Simulation summary

| Formula | System | Method | Remark | Result |
|---|---|---|---|---|
| non-crystalline In2O3 | O atom (bonded to 3 In at 2.06 to 2.10 Å), pristine, quenched model 3 | r²SCAN | such values missed their lab check; a learned potential made the glass | quadrupole coupling C_Q of ¹⁷O 4.04 MHz; field-gradient asymmetry η 0.20 |
| amorphous 1:2:1 indium-gallium-zinc oxide | O atom (bonded to 3 Ga; 3.54 Å from the defect) at an O vacancy holding one H (charge -1; as H on metal; the missing O was bonded to 2 In and 1 Ga; nearest metals Ga at 1.6 Å, In at 1.9 Å, In at 2.3 Å, In at 3.2 Å and Zn at 3.3 Å) | LAK on r²SCAN geometries | such values missed their lab check; a learned potential made the glass; metals trap two of the electrons, and in HSE06 such forms are almost never as stable as charge +1 | quadrupole coupling C_Q of ¹⁷O 5.17 MHz |
| amorphous In-Zn mixed oxide with a molar In-to-Zn ratio of 1:2 | O atom (bonded to 3 In and 1 Zn; 2.94 Å from the defect) at an O vacancy holding two H (charge +2; as one H on metal and a hydroxyl; the missing O was bonded to 2 In and 2 Zn; nearest metals Zn at 1.9 Å, In at 2.0 Å, In at 2.3 Å, Zn at 3.0 Å and Zn at 3.5 Å) | r²SCAN | such values missed their lab check; a learned potential made the glass | quadrupole coupling C_Q of ¹⁷O 2.21 MHz; field-gradient asymmetry η 0.87 |
| amorphous In-Zn mixed oxide with a molar In-to-Zn ratio of 5:1 | O atom (bonded to 4 In at 2.09 to 2.40 Å) (the lower in coupling of 2 such), pristine, quenched model 2 | r²SCAN with semicore states | such values missed their lab check; a learned potential made the glass; the sign means little, as η is near 1 | quadrupole coupling C_Q of ¹⁷O 2.68 MHz |